Simulation summary

At the HSE06 hybrid DFT level, β-WB (remark: not checked against measurements) shows a ballistic conductance per unit area across the (111) plane of 1.03 ×10¹⁵ S/m² and a direction-averaged specific Sharvin conductance of 1.02 ×10¹⁵ S/m².
According to HSE06 hybrid DFT, MoPt2 (space group Immm) (remark: not checked against measurements; the lattice has imaginary phonons at 295 K in one or more functionals) has a ballistic conductance per unit area across the (001) plane of 0.571 ×10¹⁵ S/m², a ballistic conductance per unit area across the (100) plane of 1.20 ×10¹⁵ S/m², a ballistic conductance per unit area across the (010) plane of 0.760 ×10¹⁵ S/m², a ballistic conductance per unit area across the (110) plane of 1.07 ×10¹⁵ S/m², a ballistic conductance per unit area across the (101) plane of 1.16 ×10¹⁵ S/m² and a ballistic conductance per unit area across the (011) plane of 0.722 ×10¹⁵ S/m².
At the DFT (PBEsol) level, CaIrSi3 (space group I4mm) (r2SCAN lattice parameters and atomic positions) shows a ballistic conductance per unit area across the (001) plane of 0.518 ×10¹⁵ S/m², a ballistic conductance per unit area across the (100) plane of 0.439 ×10¹⁵ S/m², a ballistic conductance per unit area across the (110) plane of 0.452 ×10¹⁵ S/m², a ballistic conductance per unit area across the (101) plane of 0.469 ×10¹⁵ S/m² and a ballistic conductance per unit area across the (111) plane of 0.457 ×10¹⁵ S/m².
According to DFT (PBEsol), Mg2Ru5B4 (space group Pbam) (crystal structure from r2SCAN, cell edges c, a, b in order of increasing length) has a ballistic conductance per unit area across the (001) plane of 0.556 ×10¹⁵ S/m², a ballistic conductance per unit area across the (100) plane of 0.272 ×10¹⁵ S/m², a ballistic conductance per unit area across the (010) plane of 0.403 ×10¹⁵ S/m², a ballistic conductance per unit area across the (110) plane of 0.344 ×10¹⁵ S/m², a ballistic conductance per unit area across the (101) plane of 0.539 ×10¹⁵ S/m² and a ballistic conductance per unit area across the (011) plane of 0.549 ×10¹⁵ S/m².
According to LAK, LaNi (space group Cmcm) (r2SCAN-optimized geometry with lattice parameters a < c < b) has a ballistic conductance per unit area across the (001) plane of 0.756 ×10¹⁵ S/m², a ballistic conductance per unit area across the (100) plane of 0.620 ×10¹⁵ S/m², a ballistic conductance per unit area across the (010) plane of 0.442 ×10¹⁵ S/m², a ballistic conductance per unit area across the (110) plane of 0.608 ×10¹⁵ S/m², a ballistic conductance per unit area across the (101) plane of 0.719 ×10¹⁵ S/m² and a ballistic conductance per unit area across the (011) plane of 0.719 ×10¹⁵ S/m².
At the DFT (PBEsol) level, BiReO4 (space group Cmcm) (r2SCAN-optimized geometry with lattice parameters a < c < b) shows a ballistic conductance per unit area across the (001) plane of 0.311 ×10¹⁵ S/m², a ballistic conductance per unit area across the (100) plane of 0.385 ×10¹⁵ S/m², a ballistic conductance per unit area across the (010) plane of 0.0493 ×10¹⁵ S/m², a ballistic conductance per unit area across the (110) plane of 0.377 ×10¹⁵ S/m², a ballistic conductance per unit area across the (101) plane of 0.449 ×10¹⁵ S/m² and a ballistic conductance per unit area across the (011) plane of 0.292 ×10¹⁵ S/m².
According to HSE06 hybrid DFT, CoIn3 (space group P42/mnm) (r2SCAN lattice parameters and atomic positions) has a ballistic conductance per unit area across the (001) plane of 0.175 ×10¹⁵ S/m², a ballistic conductance per unit area across the (100) plane of 0.169 ×10¹⁵ S/m², a ballistic conductance per unit area across the (110) plane of 0.162 ×10¹⁵ S/m², a ballistic conductance per unit area across the (101) plane of 0.166 ×10¹⁵ S/m² and a ballistic conductance per unit area across the (111) plane of 0.168 ×10¹⁵ S/m².
According to r2SCAN with spin–orbit coupling, YPdTl (space group P-62m) (r2SCAN lattice parameters and atomic positions) has a ballistic conductance per unit area across the (0001) plane of 0.498 ×10¹⁵ S/m², a ballistic conductance per unit area across the (10-10) plane of 0.241 ×10¹⁵ S/m², a ballistic conductance per unit area across the (11-20) plane of 0.242 ×10¹⁵ S/m² and a ballistic conductance per unit area across the (10-11) plane of 0.476 ×10¹⁵ S/m².
At the HSE06 hybrid DFT level, YMoC2 (space group Pnma) (at the r2SCAN equilibrium geometry, lattice constants ordered b < a < c) shows a ballistic conductance per unit area across the (111) plane of 0.366 ×10¹⁵ S/m².
According to r2SCAN with spin–orbit coupling, PtHg (space group P4/mmm) (r2SCAN lattice parameters and atomic positions) has a ballistic conductance per unit area across the (001) plane of 0.789 ×10¹⁵ S/m², a ballistic conductance per unit area across the (100) plane of 0.574 ×10¹⁵ S/m², a ballistic conductance per unit area across the (110) plane of 0.491 ×10¹⁵ S/m², a ballistic conductance per unit area across the (101) plane of 0.589 ×10¹⁵ S/m² and a ballistic conductance per unit area across the (111) plane of 0.565 ×10¹⁵ S/m².
At the HSE06 hybrid DFT level, antiperovskite Sc3InN (space group Pm-3m) (r2SCAN lattice parameters and atomic positions) shows a ballistic conductance per unit area across the (001) plane of 0.395 ×10¹⁵ S/m², a ballistic conductance per unit area across the (110) plane of 0.370 ×10¹⁵ S/m² and a ballistic conductance per unit area across the (111) plane of 0.370 ×10¹⁵ S/m².
According to r2SCAN meta-GGA, WRh3 (space group P63/mmc) (r2SCAN lattice parameters and atomic positions) has a ballistic conductance per unit area across the (0001) plane of 0.781 ×10¹⁵ S/m², a ballistic conductance per unit area across the (10-10) plane of 0.638 ×10¹⁵ S/m², a ballistic conductance per unit area across the (11-20) plane of 0.631 ×10¹⁵ S/m² and a ballistic conductance per unit area across the (10-11) plane of 0.790 ×10¹⁵ S/m².
According to r2SCAN meta-GGA, Pd3Te2 (space group Cmcm) (r2SCAN structure, axes a < c < b) has a ballistic conductance per unit area across the (001) plane of 0.650 ×10¹⁵ S/m², a ballistic conductance per unit area across the (100) plane of 0.623 ×10¹⁵ S/m², a ballistic conductance per unit area across the (010) plane of 0.410 ×10¹⁵ S/m², a ballistic conductance per unit area across the (110) plane of 0.607 ×10¹⁵ S/m², a ballistic conductance per unit area across the (101) plane of 0.633 ×10¹⁵ S/m² and a ballistic conductance per unit area across the (011) plane of 0.621 ×10¹⁵ S/m².
According to DFT (PBEsol), LuMo6S8 (space group R-3) (r2SCAN lattice parameters and atomic positions) has a ballistic conductance per unit area across the (0001) plane of 0.253 ×10¹⁵ S/m², a ballistic conductance per unit area across the (10-10) plane of 0.0975 ×10¹⁵ S/m², a ballistic conductance per unit area across the (11-20) plane of 0.0975 ×10¹⁵ S/m² and a ballistic conductance per unit area across the (10-11) plane of 0.166 ×10¹⁵ S/m².
At the r2SCAN with spin–orbit coupling level, CrB-type HfAl (remark: not checked against measurements) shows a ballistic conductance per unit area across the (001) plane of 0.420 ×10¹⁵ S/m², a ballistic conductance per unit area across the (100) plane of 0.827 ×10¹⁵ S/m², a ballistic conductance per unit area across the (010) plane of 0.403 ×10¹⁵ S/m², a ballistic conductance per unit area across the (110) plane of 0.809 ×10¹⁵ S/m², a ballistic conductance per unit area across the (101) plane of 0.737 ×10¹⁵ S/m² and a ballistic conductance per unit area across the (011) plane of 0.417 ×10¹⁵ S/m².
At the HSE06 hybrid DFT level, breithauptite (NiSb) (space group P63/mmc) (remark: not checked against measurements) shows a ballistic conductance per unit area across the (0001) plane of 0.753 ×10¹⁵ S/m², a ballistic conductance per unit area across the (10-10) plane of 0.723 ×10¹⁵ S/m², a ballistic conductance per unit area across the (11-20) plane of 0.735 ×10¹⁵ S/m², a ballistic conductance per unit area across the (10-11) plane of 0.706 ×10¹⁵ S/m² and a direction-averaged specific Sharvin conductance of 0.712 ×10¹⁵ S/m².
At the r2SCAN meta-GGA level, hexagonal Laves phase ReBe2 (r2SCAN lattice parameters and atomic positions) shows a ballistic conductance per unit area across the (0001) plane of 0.881 ×10¹⁵ S/m², a ballistic conductance per unit area across the (10-10) plane of 0.706 ×10¹⁵ S/m², a ballistic conductance per unit area across the (11-20) plane of 0.706 ×10¹⁵ S/m² and a ballistic conductance per unit area across the (10-11) plane of 0.766 ×10¹⁵ S/m².
According to r2SCAN with spin–orbit coupling, LaAlGe (space group I41md) (r2SCAN lattice parameters and atomic positions) has a ballistic conductance per unit area across the (001) plane of 0.0511 ×10¹⁵ S/m², a ballistic conductance per unit area across the (100) plane of 0.0648 ×10¹⁵ S/m², a ballistic conductance per unit area across the (110) plane of 0.0692 ×10¹⁵ S/m², a ballistic conductance per unit area across the (101) plane of 0.0647 ×10¹⁵ S/m² and a ballistic conductance per unit area across the (111) plane of 0.0691 ×10¹⁵ S/m².
At the LAK level, B82-Zr2Al (r2SCAN lattice parameters and atomic positions) shows a ballistic conductance per unit area across the (0001) plane of 0.696 ×10¹⁵ S/m², a ballistic conductance per unit area across the (10-10) plane of 0.497 ×10¹⁵ S/m², a ballistic conductance per unit area across the (11-20) plane of 0.498 ×10¹⁵ S/m² and a ballistic conductance per unit area across the (10-11) plane of 0.585 ×10¹⁵ S/m².
At the DFT (PBEsol) level, SrIr2B2 (space group Fddd) (relaxed using the r2SCAN functional, a the shortest axis and c the longest) shows a ballistic conductance per unit area across the (111) plane of 0.197 ×10¹⁵ S/m².
At the DFT (PBEsol) level, Li2AuBi (space group F-43m) (r2SCAN lattice parameters and atomic positions) (remark: the lattice has imaginary phonons at 295 K in one or more functionals) shows a ballistic conductance per unit area across the (001) plane of 0.231 ×10¹⁵ S/m², a ballistic conductance per unit area across the (110) plane of 0.214 ×10¹⁵ S/m² and a ballistic conductance per unit area across the (111) plane of 0.214 ×10¹⁵ S/m².
At the LAK level, PuNi3-type YIr3 (r2SCAN lattice parameters and atomic positions) shows a ballistic conductance per unit area across the (0001) plane of 0.507 ×10¹⁵ S/m², a ballistic conductance per unit area across the (10-10) plane of 0.455 ×10¹⁵ S/m², a ballistic conductance per unit area across the (11-20) plane of 0.453 ×10¹⁵ S/m² and a ballistic conductance per unit area across the (10-11) plane of 0.459 ×10¹⁵ S/m².
According to TASK, B2 RuGa (space group Pm-3m) (remark: not checked against measurements) has a ballistic conductance per unit area across the (001) plane of 1.23 ×10¹⁵ S/m², a ballistic conductance per unit area across the (110) plane of 1.30 ×10¹⁵ S/m², a ballistic conductance per unit area across the (111) plane of 1.30 ×10¹⁵ S/m² and a direction-averaged specific Sharvin conductance of 1.28 ×10¹⁵ S/m².
According to HSE06 hybrid DFT, MnP-type PdGe (space group Pnma) (r2SCAN structure, axes b < a < c) has a ballistic conductance per unit area across the (001) plane of 0.402 ×10¹⁵ S/m², a ballistic conductance per unit area across the (100) plane of 0.532 ×10¹⁵ S/m², a ballistic conductance per unit area across the (010) plane of 0.499 ×10¹⁵ S/m², a ballistic conductance per unit area across the (110) plane of 0.533 ×10¹⁵ S/m², a ballistic conductance per unit area across the (101) plane of 0.513 ×10¹⁵ S/m² and a ballistic conductance per unit area across the (011) plane of 0.490 ×10¹⁵ S/m².
According to LAK, Sc2Ni2In (space group P4/mbm) (r2SCAN structure) has a ballistic conductance per unit area across the (001) plane of 0.526 ×10¹⁵ S/m², a ballistic conductance per unit area across the (100) plane of 0.287 ×10¹⁵ S/m², a ballistic conductance per unit area across the (110) plane of 0.278 ×10¹⁵ S/m², a ballistic conductance per unit area across the (101) plane of 0.523 ×10¹⁵ S/m² and a ballistic conductance per unit area across the (111) plane of 0.506 ×10¹⁵ S/m².
At the LAK level, YPd (space group Cmcm) (r2SCAN-optimized geometry with lattice parameters a < c < b) shows a ballistic conductance per unit area across the (111) plane of 0.672 ×10¹⁵ S/m².
At the r2SCAN with spin–orbit coupling level, Cs (space group Fm-3m) (r2SCAN lattice parameters and atomic positions) shows a ballistic conductance per unit area across the (001) plane of 0.236 ×10¹⁵ S/m², a ballistic conductance per unit area across the (110) plane of 0.241 ×10¹⁵ S/m² and a ballistic conductance per unit area across the (111) plane of 0.234 ×10¹⁵ S/m².
According to TASK, Rh2P (space group Fm-3m) (remark: not checked against measurements) has a ballistic conductance per unit area across the (001) plane of 0.800 ×10¹⁵ S/m², a ballistic conductance per unit area across the (110) plane of 0.769 ×10¹⁵ S/m², a ballistic conductance per unit area across the (111) plane of 0.780 ×10¹⁵ S/m² and a direction-averaged specific Sharvin conductance of 0.780 ×10¹⁵ S/m².
At the r2SCAN meta-GGA level, NbPd2 (space group Immm) (r2SCAN structure, axes a < b < c) shows a ballistic conductance per unit area across the (001) plane of 0.592 ×10¹⁵ S/m², a ballistic conductance per unit area across the (100) plane of 1.06 ×10¹⁵ S/m², a ballistic conductance per unit area across the (010) plane of 0.920 ×10¹⁵ S/m², a ballistic conductance per unit area across the (110) plane of 1.03 ×10¹⁵ S/m², a ballistic conductance per unit area across the (101) plane of 1.04 ×10¹⁵ S/m² and a ballistic conductance per unit area across the (011) plane of 0.871 ×10¹⁵ S/m².
At the LAK level, Lu3Ir2Ge3 (space group Cmcm) (relaxed using the r2SCAN functional, a the shortest axis and c the longest) shows a ballistic conductance per unit area across the (111) plane of 0.357 ×10¹⁵ S/m².
According to r2SCAN meta-GGA, PtAg3 (space group Pm-3m) (r2SCAN lattice parameters and atomic positions) has a ballistic conductance per unit area across the (001) plane of 0.700 ×10¹⁵ S/m², a ballistic conductance per unit area across the (110) plane of 0.737 ×10¹⁵ S/m² and a ballistic conductance per unit area across the (111) plane of 0.720 ×10¹⁵ S/m².
According to HSE06 hybrid DFT, ZrRuSi (space group P-62m) (r2SCAN lattice parameters and atomic positions) has a ballistic conductance per unit area across the (0001) plane of 0.799 ×10¹⁵ S/m², a ballistic conductance per unit area across the (10-10) plane of 0.202 ×10¹⁵ S/m², a ballistic conductance per unit area across the (11-20) plane of 0.200 ×10¹⁵ S/m² and a ballistic conductance per unit area across the (10-11) plane of 0.700 ×10¹⁵ S/m².